{"compound": "[Ti(C₄H₃O₅)(OH)₃]²⁻ dissolved in water", "system": "distorted octahedral, singlet, ligand bound by 1 alcohol O and 2 carboxyl O; ligand, in any protonation state: L-malate", "method": "ωB97M-V/SMD//B3LYP-D4 with no outer waters", "Wiberg bond order from Ti to the ligand's alcohol O": 0.74, "lowest Wiberg bond order from Ti to the ligand's carboxyl O": 0.32, "highest Wiberg bond order from Ti to the ligand's carboxyl O": 0.34, "lowest Wiberg bond order from Ti to hydroxide": 0.81, "highest Wiberg bond order from Ti to hydroxide": 0.85}